Simulation summary

Calculations on HfZr2O6 in Cm with HSE06 hybrid DFT yield a calculated minimum direct band gap of 5.675 eV.
Calculations on BaNbNO$_{2}$ in P4mm, tetragonal with DD-RSH-CAM yield a calculated minimum direct band gap of 4.027 eV.